## rhombohedral CrTa$_2$V$_3$ (No. 166)
AM05 results
density of states N(E) averaged over approximately E$_F$ ± 0.2 eV: 0.703 states/eV per atom

## trigonal Co$_2$Ge$_2$ScZn (No. 164)
DFT-LDA results
density of states N(E) averaged over approximately E$_F$ ± 0.2 eV: 0.578 states/eV per atom

## Au2AgIn (I-4m2)
BLYP results
density of states N(E) averaged over approximately E$_F$ ± 0.2 eV: 0.288 states/eV per atom
average v$_F$: 10.98 10⁵ m/s

## SrInSn (P63mc)
DFT (PBEsol) results
density of states N(E) averaged over approximately E$_F$ ± 0.2 eV: 0.491 states/eV per atom

## orthorhombic Mo$_3$ReV$_4$ (No. 69)
HISS results
density of states N(E) averaged over approximately E$_F$ ± 0.2 eV: 0.478 states/eV per atom

## Nb2GaC MAX phase (P63/mmc), +0.75% biaxial strain in the (0001) plane
r2SCAN meta-GGA results
density of states N(E) averaged over approximately E$_F$ ± 0.2 eV: 0.430 states/eV per atom
strain energy per atom: 1.451 meV/atom
mean in-plane normal stress in the tension-positive convention: 2.056 GPa

## orthorhombic MoPtRuW (No. 47)
r2SCAN meta-GGA results
density of states N(E) averaged over approximately E$_F$ ± 0.2 eV: 0.535 states/eV per atom
average v$_F$: 6.037 10⁵ m/s
Voigt–Reuss–Hill shear modulus: 171.8 GPa
polycrystalline Young's modulus (Hill): 436.3 GPa
Poisson's ratio (Voigt–Reuss–Hill average): 0.270
speed of sound (longitudinal, polycrystalline): 5.832 km s⁻¹

## CsCl-type MnRh
r2SCAN meta-GGA results
density of states N(E) averaged over approximately E$_F$ ± 0.2 eV: 0.817 states/eV per atom
average v$_F$: 4.076 10⁵ m/s
degree of spin polarisation around E$_F$: 68.15 %
maximum spin magnetic moment on a single atom: 3.763 Bohr magnetons
experiment: MnRh (tetragonal CuAu (L1_0) type, P4/mmm): ordered moment 2.3 μB (for Mn, 77 K, neutron diffraction)